Simulation summary

Within rev-vdW-DF2, CH3CH2OH on CO-precovered Rh(111) (9.9 CO/nm²) (slab area 1.01 × 10⁻¹⁴ cm² per cell) is found to have a shortest O-Rh distance (adsorbate O, surface Rh) of 2.22 Å, a longest C-H bond length in the adsorbate of 1.10 Å, a r(C–C) within the adsorbate of 1.51 Å, a C-O bond length of the adsorbed species of 1.47 Å and an O-H bond length of the adsorbed species of 0.98 Å.